DFT results

ZnO in the flat-layer P6_3/mmc-type hexagonal structure (planarity imposed), 8.33% of cation sites occupied by Be (Zn44Be4O48 SQS supercell, one configuration, coherent with wurtzite (0001) at +2% biaxial strain) was studied in DFT (PBEsol) (remark: not checked against measurements), where its energy relative to the wurtzite film equals 165.8 meV per formula unit.

silicon-doped, cation-deficient AlN, hexagonal BN-like polymorph with planarity enforced, 6.25% dopant and 2.08% compensating vacancies on cation sites (Al44Si3N48 SQS supercell, one configuration, coherent with wurtzite (0001) at -2% biaxial strain) was studied in r2SCAN meta-GGA (remark: not checked against measurements), where its energy relative to the wurtzite film equals 558.8 meV per formula unit.

layered hexagonal phase of GaN containing calcium at 16.7% and silicon at 16.7% of the cation sites, constrained to stay flat (Ga32Ca8Si8N48 SQS supercell, one configuration, coherent with wurtzite (0001) at 0% biaxial strain) was studied in r²SCAN+rVV10 (remark: not checked against measurements), where its energy relative to the wurtzite film equals 502.4 meV per formula unit.

layered hexagonal phase of AlN containing magnesium at 8.33% and silicon at 8.33% of the cation sites, constrained to stay flat (Al40Mg4Si4N48 SQS supercell, one configuration, coherent with wurtzite (0001) at +3% biaxial strain) was studied in r²SCAN+rVV10 (remark: not checked against measurements), where its energy relative to the wurtzite film equals 209.2 meV per formula unit.

Within DFT-LDA, layered hexagonal (held flat) GaN with Zn on 8.33% of the cation sites and Hf on 8.33% of the cation sites (clamped to the wurtzite phase's (0001) plane at 0% biaxial strain, one quasi-random Ga40Zn4Hf4N48 cell) (remark: not checked against measurements) is found to have an energy relative to the wurtzite film of 450.3 meV per formula unit.

layered hexagonal phase of AlN containing zinc at 16.7% and silicon at 16.7% of the cation sites, constrained to stay flat (Al32Zn8Si8N48 SQS supercell, one configuration, coherent with wurtzite (0001) at +1% biaxial strain) was studied in DFT-LDA (remark: not checked against measurements), where its energy relative to the wurtzite film equals 415.9 meV per formula unit.

layered hexagonal phase of AlN containing calcium at 16.7% and titanium at 16.7% of the cation sites, constrained to stay flat (Al32Ca8Ti8N48 SQS supercell, one configuration, coherent with wurtzite (0001) at 0% biaxial strain) was studied in r2SCAN meta-GGA (remark: not checked against measurements), where its energy relative to the wurtzite film equals 343.6 meV per formula unit.

layered hexagonal phase of AlN containing magnesium at 16.7% and silicon at 16.7% of the cation sites, constrained to stay flat (Al32Mg8Si8N48 SQS supercell, one configuration, coherent with wurtzite (0001) at +1% biaxial strain) was studied in r²SCAN+rVV10 (remark: not checked against measurements), where its energy relative to the wurtzite film equals 364.9 meV per formula unit.